Computed values

The reaction Ge-S + NH3 → Ge-NH2 + H-S of one molecule with one Ge-S bond in GeS2 with an amorphous structure (transition state of the reaction at one 2.14 Å bond chosen for a low-energy saddle point, where the Ge under attack has 3 S neighbours and the leaving S has 2 Ge, its other bond lying at 100° to this one) was studied in r2SCAN+rVV10 (remark: a learned potential made the glass; the attacked bond doesn't fully break), where its imaginary normal-mode frequency with the remainder of the glass matrix immobilized equals 859 cm⁻¹, its Ge(attacked)–S(leaving) distance equals 2.34 angstrom, its distance from the molecule-derived N to the attacked Ge site equals 1.88 angstrom, its distance of the transferred hydrogen atom from the molecule's nitrogen atom equals 1.60 angstrom and its distance of the transferred hydrogen atom from the leaving sulfur atom equals 1.51 angstrom.
Zn migration by the vacancy mechanism in NbAl3 in I4/mmm (on Al's site, paired with a vacancy of Al, rich limits set by the pure elements or spontaneous vacancies, ignoring other compounds) was studied in optB86b-vdW on r2SCAN geometries (remark: the same calculation in r2SCAN missed its lab check; diffusion in real samples may be far faster), where its E_a for diffusion, equilibrium c_v, Nb-rich equals 2.72 eV and its E_a for diffusion, equilibrium c_v, Al-rich equals 3.28 eV.
The reaction O-SnMe(NMe2)2* + NH3 → O-SnMe(NH2)(NMe2)* + HNMe2 (co-reactant's ligand exchange; following O-H* + SnMe(NMe2)3 → O-SnMe(NMe2)2* + HNMe2; the grafted Sn is bonded to one O of the surface) on α-cristobalite SiO2(101) with a single-silanol density of 4.9 nm⁻² (computational cell spanning 1.63 nm^2) was studied in r2SCAN+rVV10, where its TS bond length of the new Sn-N bond equals 2.24 angstrom, its TS bond length of the new H-O bond equals 1.87 angstrom, its TS bond length of the new H-N bond equals 1.46 angstrom, its TS bond length of the scissile N-H bond equals 1.04 angstrom, its TS bond length of the scissile O-H bond equals 1.10 angstrom and its TS bond length of the scissile Sn-N bond equals 2.16 angstrom.
Within DFT (r2SCAN), an O atom (bonded to 1 In and 2 Ga; 3.82 Å from the defect) at interstitial H (charge -1; as a hydroxyl; nearest metals Ga at 2.5 Å, Ga at 2.5 Å, Ga at 2.6 Å, Ga at 2.6 Å and Ga at 2.9 Å) in amorphous indium gallium oxide with an atomic In:Ga ratio of 1:5 (remark: such values missed their lab check; a learned potential made the glass; metals trap two of the electrons, and in HSE06 such forms are almost never as stable as charge +1; includes a lasting rearrangement of the glass) is found to have a C_Q(¹⁷O) of 6.03 MHz and an asymmetry parameter η of the electric field gradient tensor of 0.13.